α-quartz SiO2 in P3221, Cr on Si's site, net spin 3 μB at charge -1 and 4 μB at charge -2, in a metastable form at charge -2 by DD-r²SCAN (remark: such values missed their lab check) -> emission linewidth at 0 K for hole capture by the -2 charge state 0.66 eV
the 180° domain wall on (010) in polar orthorhombic (Pca21) Zr0.75Hf0.25O2, with the tetragonal pattern kept and the polar layers shifted by half a cell, cations ordered with one Hf in each 12-atom cell by LDA on r²SCAN+rVV10 geometries (remark: not checked against measurements; the cell's two walls differ) -> domain wall energy density 316 mJ/m², energy barrier for collective wall migration by one step (O remains in its cation tetrahedron) 64.1 mJ/m²
low-density a-InGaZnO4 (ρ = 5.53 g/cm³), Zn atom (neighbours O at 1.92, 1.96 and 2.15 Å; H at 1.61 Å; nearest metal Zn at 2.83 Å; 1.61 Å from the defect) at interstitial H (charge -1; as H on metal; nearest metals Zn at 1.6 Å, Zn at 1.7 Å, Zn at 2.9 Å, Zn at 3.1 Å and In at 3.3 Å) by DFT (r2SCAN) (remark: such values missed their lab check; a learned potential made the glass; usually not the lowest form at this charge) -> ⁶⁷Zn quadrupolar coupling constant C_Q 24.6 MHz, ηQ 0.56
O interstitial in amorphous In-Ga-Zn-O (In:Ga:Zn = 4:2:3), peroxo species when q = 0, r(O–In) = 2.11, 2.29 Å and, for the partner atom, r(O′–In) = 2.17, 2.21 Å by DD-PBE0 (remark: a learned potential made the glass; not checked against measurements, and a related check on crystals missed; one site in one model) -> (0/-2) defect level below the bottom of the conduction band 0.93 eV, (0/-2) defect level above the top of the valence band 2.14 eV
beta-silicon nitride, interstitial Zn (Zn_i), q = +2, defect density 1×10²⁰ cm⁻³, without phonon-carrier scattering, orientational average by HSE06 (partly with r²SCAN force constants) + T-matrix and Boltzmann transport (remark: the same calculation in r2SCAN missed its lab check on dopants that give free carriers; the defect's scattering is probably a little low; this method makes the pure crystal's conductivity far too high; rough, as an atom is too loosely held to be harmonic) -> LTC at 300 K with a 20 nm boundary MFP 21.8 W/(m·K), LTC at 300 K with a 100 nm boundary MFP 49.3 W/(m·K), LTC at 300 K with a 1000 nm boundary MFP 89.2 W/(m·K)
a-Si:H with C_H = 10 at.% (simulation cell: H12Si108), reaction Si-Si + H2 → Si-H + H-Si of one molecule with one Si-Si bond, at one 2.44 Å bond picked as typical, with the attacked Si bonded to 4 Si, and the leaving Si to 4 Si at angles of 99°, 107° and 132° to the bond, with the molecule beside it, before it reacts by r²SCAN+rVV10 (remark: a learned potential made the glass) -> QTAIM charge of the attacked Si center -0.02 e, atoms-in-molecules (AIM) net charge of the leaving silicon -0.02 e, AIM charge on the attacking hydrogen atom from the reactant molecule -0.06 e, Bader charge on the transferred H atom -0.01 e
w-AlN:B with B at 8.33% of cation sites, (0001) layer biaxially strained by +2%, one Al44B4N48 quasirandom cell, no configurational averaging by DFT (PBEsol) (remark: not checked against measurements) -> √(C33^D/ρ) 10.50 km s⁻¹
cyclo-C(CH2CH3)CH2CH2CH2CH_ads at the Rh(111) surface by rev-vdW-DF2 -> minimum bond length from adsorbed-species carbon to surface rhodium 2.18 Å, maximum C–C bond distance in the adsorbate 1.53 Å
the reaction CH2CCHC* → CHCCHC* + H* on Ru(10-11) by RPBE//rev-vdW-DF2 (remark: not checked against measurements) -> energy change of the surface reaction, each species adsorbed on its own -0.26 eV
borophosphosilicate glass with three B and two P to 14 Si (modelled as Si28B6P4O75), reaction P-O + HF → P-F + H-O of one molecule with one P-O bond, lowest found in a search over such bonds by r²SCAN+rVV10 (remark: barely checked against measurements; the glass is a bond-switching model; probably about 0.2 eV too low, to judge by coupled cluster on molecules; the molecule may have easier ways to react; a higher saddle may lie on the way; the H passes by way of another atom) -> barrier height ΔE‡ relative to the infinitely separated molecule and glass 0.31 eV
COOH on F-precovered Mo(110) (7.1 F/nm²), surface cell area 1.12 nm² by rev-vdW-DF2 (remark: this method missed its lab check on clean surfaces) -> reaction energy to form it from the gases H2O, CH4 and H2 0.87 eV, ΔΔE_ads vs. clean surface (positive = weaker binding) 0.31 eV
t-phase (P42/nmc) Hf0.5Zr0.5O2 with Y and Ga dopants on 3.12% and 3.12% of the cation sites and compensating vacancies on 1.56% of the O sublattice, fully relaxed, single Hf15Zr15YGaO63 SQS by hybrid DFT (HSE06) (remark: not checked against measurements; the tetragonal cell is distorted, and is tetragonal only on average) -> average high-frequency dielectric constant ε∞ 4.51
gas-phase reaction Ru(CO)4 → Ru(CO)3 + CO by a collision-limit estimate on ωB97M-V//PBE0-D3(BJ) with Lindemann falloff (remark: not checked against measurements) -> log10 of the upper limit to the rate constant in s⁻¹ at 300 °C in 100 Pa of N2 2.4
the gas-phase dissociative electron attachment e⁻ + SeH(OiPr) → Se(OiPr)⁻ + H by B2GP-PLYP-D3(BJ)//ωB97X-D3(BJ) (remark: not checked against measurements) -> thermochemical threshold Eth(0 K) 1.06 eV
silicon-doped tetragonal ZrO2 (P42/nmc) with 3.12% of cation sites taken by Si and 1.56% of O sites empty without charge compensation, fully relaxed, single Zr31SiO63 SQS by r²SCAN+rVV10 (remark: not checked against measurements) -> average high-frequency dielectric constant ε∞ 5.26
RhAl in Pm-3m, Co on Rh's site by DFT (PBEsol) (remark: it's magnetic in only some functionals) -> m_loc(Co defect), sign relative to the total moment of the cell 0.00 μ_B
zinc-blende silicon carbide, vacancy–H defect pair (V_Si–H_i), 3C polytype, charge -1, spin 1, about C3v symmetry, nucleus: Si with 4 C at 1.83 to 1.91 Å, 1.83 Å from the atom with the most spin, mean of 6 alike by hybrid DFT (HSE06) (remark: the isotropic part lacks core polarization) -> isotropic ²⁹Si hyperfine parameter A_iso 11.2 MHz, ²⁹Si anisotropic HFCC A_aniso (A∥ = A_iso + 2A_aniso) -0.45 MHz
ZrO2 + 6.25 at.% Sc (cation basis), orthorhombic Pbca, antipolar, with 1.56% of O sites empty to balance the dopant charge, epitaxially strained to the (111) plane of the polar phase at -1% biaxial strain, in its own lowest-energy orientation, single Zr30Sc2O63 SQS by r²SCAN+rVV10 (remark: not checked against measurements) -> shortest axis of the pseudocubic unit cell 5.016 Å, length of the middle pseudocubic axis 5.086 Å, length of the longest pseudocubic cell edge 5.231 Å
O-covered TiN(111) (1 ML O in the sites the next N layer would occupy), 1/3 of the O carrying H, reaction Ru(chd)(CO)3 → Ru(chd)(CO)2* + CO (Ru(chd)(CO)3 = tricarbonyl(1,3-cyclohexadiene)ruthenium), 0.93 nm² supercell by RPBE//r²SCAN+rVV10 (remark: r2SCAN+rVV10 missed its lab check on barriers) -> barrier height measured from the adsorbed state 1.59 eV, TS energy relative to separated reactants 1.85 eV
hydroxylated Al2O3(0001) facet (alpha phase, bridge-site OH at 15.3 per nm²), etch step *Al + *OH + HCl(g) + H2O(g) → *Al-Cl + H2O(g) + H2O(g) (HCl turning OH into H2O, with H2O as the proton's relay), 1.37 nm² surface cell by rev-vdW-DF2//r²SCAN+rVV10 (remark: not checked against measurements; a barrierless path may exist; a higher saddle may lie on the way; a lower path may exist; the saddle covers only a later part of the step; the saddle covers only part of the step; the saddle may be that of another motion) -> barrier for the reverse step, starting from the adsorbed products 0.32 eV
gas-phase reaction Be(NEtMe)2 → BeH(NEtMe) + MeN=CHMe by ωB97M(2)//PBE0-D3(BJ) (remark: not checked against measurements) -> molar enthalpy of reaction, Δ_rH_m, at 298 K 169.5 kJ/mol
SiMe4 adsorbed on bare Cu2O(111), coverage 0.81 per nm², intact by ωB97M-V//r²SCAN+rVV10 (remark: not checked against measurements) -> adsorption energy (negative if bound) -0.89 eV
single gas-phase pair of neutral Fe and Co atoms, state: lowest found, energy reference: free atoms by scalar-relativistic MP2 (remark: not checked against measurements; less sure, as one determinant describes the pair poorly; far from CCSD(T), as second order isn't enough) -> interaction energy at a separation of 1.5 Å -0.994 eV
In-Ga-Zn oxide (amorphous, 1:2:1 metal atomic ratio), O atom (neighbours Ga at 1.81 Å (which has 4 O), Zn at 1.94 Å (5 O), Zn at 2.10 Å (4 O); 3.42 Å from the defect) at interstitial H (charge -1; as H on metal; nearest metals Zn at 1.8 Å, In at 1.9 Å, Zn at 2.8 Å, Ga at 3.0 Å and Zn at 3.2 Å) by DFT (r2SCAN) (remark: not checked against measurements; a learned potential made the glass; usually not the lowest form at this charge; includes a lasting rearrangement of the glass; without the cell's charged background, about 0.2 eV higher per unit of positive charge; with the core hole its sign may differ) -> initial-state ΔBE(O 1s) vs. the O mean in the defect-free film -0.80 eV, initial-state ΔBE(O 1s) vs. the same atom without the defect -0.43 eV
Si-terminated IrSi(011) with one Ir atom 3.5 Å below the surface replaced by Br, cell edges b₀ < a₀ < c₀ by BEEF-vdW on rescaled rev-vdW-DF2 geometries (remark: the same calculation in rev-vdW-DF2 missed its lab check on pure metals; a whole plane shifted sideways, so it may depend on the slab's size; metastable, as a structure with a displaced host atom lies lower) -> E_sub (Br from HBr(g) − ½H2(g), Ir to Ir(s)) 4.37 eV
Ce-substituted Pca2₁ ZrO2, 6.25% of cation sites, (111) layer biaxially strained by +1%, one Zr30Ce2O64 quasirandom cell, no configurational averaging by r²SCAN+rVV10 -> effective coordination number of Ce 6.7, average bond distance of Ce to its bonded neighbors 2.271 Å, effective coordination number of Zr 6.7, average bond distance of Zr to its bonded neighbors 2.154 Å, effective coordination number of O 3.4, average bond distance of O to its bonded neighbors 2.159 Å
gas-phase reaction Ni(acac)2 → Ni(acac) + acac, acac: acetylacetonato by ωB97M-V//PBE0-D3(BJ) (remark: not checked against measurements; spin-contaminated; a ground state's spin is unsure) -> ΔH_diss(298 K) of the bond 362.6 kJ/mol, reaction free energy at 298 K and 1 bar 294 kJ/mol, reaction free energy at 500 K and 1 bar 246 kJ/mol, reaction free energy at 700 K and 1 bar 198 kJ/mol
aqueous cleavage of the Si-O bond of SiF-O at a corner of the cage Si4O6, whose other corners bear H (a cluster model of SiO2) by water, 3 additional explicit water molecules, pure water, associative mechanism by ωB97M-V/C-PCM//B3LYP-D4 (remark: this method missed its lab check; in ωB97M-V/SMD it lies below a neighboring minimum, so is no barrier from that side) -> Gibbs energy ΔG at 25 °C of transition state 3 (silicon–oxygen bond cleavage accompanied by hydrogen transfer) referenced to infinitely separated reactants 23.2 kJ/mol
hafnium monosilicide in Pnma, Hf_Si-V_Si pair by DFT (r2SCAN) (remark: not checked against measurements; uses lower magnetic states in which it wasn't relaxed) -> migration volume along c 12.0 Å3, ν* (Vineyard), ∥ c 4.0 THz, modulus of the saddle-point imaginary phonon frequency for c-axis migration 2.7 THz
GeSi3 in P-4m2, Ta-on-Si substitution (Ta_Si), at the 2g position of the ordered alloy, a site surrounded by 2 Si and 2 Ge atoms at 2.38 Å on average, with chemical potentials set to their elemental values by rev-vdW-DF2 with HSE06 band edges (remark: not checked against measurements) -> defect formation energy at mid-gap 3.28 eV, ground-state defect charge for EF − EV = Eg/2 1 e
amorphous Ta2O5 with 4.7 OH/nm², bis(ethylcyclopentadienyl)ruthenium adsorbed on a full inhibitor layer of acetic acid (bound by AcOH + OH* → C2H3O2* + H2O; 3.9 per nm²), 1.27 nm² supercell by ωB97M-V//r²SCAN+rVV10 (remark: not checked against measurements; one patch of a glass that a learned potential made; the slab has a lower form) -> energy change on adsorption of the intact molecule (negative if bound) -0.94 eV
Si(100)-(2×1) passivated with one H per dimer atom (two per dimer), etch step (*Ge)2(*GeH)SiF + HF(g) → (*Ge)2SiF2 + *GeH2 (HF breaking the Si-Ge dimer bond; Ge in place of three of the site's Si neighbours), 1.18 nm² surface cell by rev-vdW-DF2//r²SCAN+rVV10 (remark: r2SCAN+rVV10 missed its lab check on barriers) -> barrier height measured from the adsorbed state 1.24 eV, TS energy relative to separated reactants 0.98 eV, Ea,rev 2.25 eV